Calculations on the reaction Ge-H* + SiH2Cl2 → Ge-Cl* + SiH3Cl (ligand's swap with surface hydrogen) on H-terminated Ge(100)-(2×1) with one H per dimer atom (1.28 nm² cell) with r2SCAN+rVV10 yield a transition-state interatomic distance of the Ge–Cl bond made in the reaction of 2.73 angstrom, a transition-state interatomic distance of the Si–H bond made in the reaction of 1.54 angstrom, a TS bond length of the Ge–H bond that is cleaved of 1.87 angstrom, a TS bond length of the Si–Cl bond that is cleaved of 2.48 angstrom and a lower bound on the TS imaginary frequency of 132 cm⁻¹.
Calculations on an excess bromine atom in a-W2N (mean over cells) with DFT-r2SCAN (remark: not checked against measurements; the glass itself settled at a saddle, which makes this unsure; an unconverged hop may be higher; leaves out a cell with no converged saddle; a learned potential made the glass) yield a ZPE correction to E_perm from Br2 gas of 0.03 eV.
With ωB97M-V/SMD//B3LYP-D4 with no outer waters, we obtain for the aqueous equilibrium [Ru(C3H2O4)(H2O)4] + C3H2O4²⁻ ⇌ [Ru(C3H2O4)2(H2O)2]²⁻ + 2 H2O (ligand, in any protonation state: malonate) (remark: this method missed its lab check; the method's mean absolute error on like measurements is 9.3 log units) a base-10 logarithm of the binding constant K at 25 °C of 11.2 and a Δ_rG⦵(25 °C) of -64.2 kJ/mol.
Calculations on an N atom (bonded to 2 C and Hf, and to Ga of the surface; N-C 1.49 to 1.50 Å, N-Hf 2.20 Å, N-surface Ga 2.02 Å) of intact adsorbed HfCp(NMe2)3 on pristine β-Ga2O3(010) (coverage 0.73 per nm²) with r2SCAN+rVV10 (remark: the surface is metastable, as it has a lower form; partly dissociated, with a bond stretched by over 18%; a bond of the surface opens) yield a height above the topmost non-hydrogen atom of the adsorbate-free surface of 1.7 angstrom.